First-principles data

Calculations on CsCl-type ZnAg with r²SCAN yield a mean force-constant self-term for Ag of 72 N/m and a mean force-constant self-term for Zn of 69 N/m. With r²SCAN, we obtain for potassium hexahydro-closo-hexaborate [Fm-3m, no. 225] a mean force-constant self-term for K of 27 N/m, a mean force-constant self-term for B of 436 N/m and a mean force-constant self-term for H of 143 N/m. Calculations on Pb2NdAl3O8 [Pn-3m] with r²SCAN yield a mean force-constant self-term for Pb of 123 N/m, a mean force-constant self-term for Nd of 181 N/m, a mean force-constant self-term for Al of 480 N/m and a mean force-constant self-term for O of 244 N/m. Calculations on ordered Cd0.25Zn0.75S [P-43m, no. 215] with r²SCAN yield a mean force-constant self-term for Cd of 113 N/m, a mean force-constant self-term for Zn of 103 N/m and a mean force-constant self-term for S of 147 N/m. Calculations on chalcopyrite copper indium sulfide with r²SCAN yield a mean force-constant self-term for Cu of 56 N/m, a mean force-constant self-term for In of 153 N/m and a mean force-constant self-term for S of 142 N/m. Calculations on Ni2Co [Immm, no. 71] with r²SCAN yield a mean force-constant self-term for Co of 160 N/m and a mean force-constant self-term for Ni of 165 N/m. With r²SCAN, we obtain for ordered Mg0.5Hg0.5S [Pna21, no. 33] a mean force-constant self-term for Mg of 109 N/m, a mean force-constant self-term for Hg of 68 N/m and a mean force-constant self-term for S of 119 N/m. With r2SCAN+U, we obtain for manganese antimonate [P-31m, no. 162] a mean force-constant self-term for Mn of 92 N/m, a mean force-constant self-term for Sb of 602 N/m and a mean force-constant self-term for O of 237 N/m. With r²SCAN, we obtain for TiW [P21/m] a mean force-constant self-term for Ti of 132 N/m and a mean force-constant self-term for W of 209 N/m. With r²SCAN, we obtain for SnRhTi [Cm, no. 8] a mean force-constant self-term for Ti of 144 N/m, a mean force-constant self-term for Rh of 172 N/m and a mean force-constant self-term for Sn of 177 N/m. Calculations on TlRb2CsCl4 [P2/m, no. 10] with r2SCAN+rVV10 yield a mean force-constant self-term for Cs of 38 N/m, a mean force-constant self-term for Rb of 33 N/m, a mean force-constant self-term for Tl of 20 N/m and a mean force-constant self-term for Cl of 29 N/m. With r²SCAN, we obtain for ScIn(BO3)2 [R-3] a mean force-constant self-term for Sc of 240 N/m, a mean force-constant self-term for In of 255 N/m, a mean force-constant self-term for B of 615 N/m and a mean force-constant self-term for O of 331 N/m.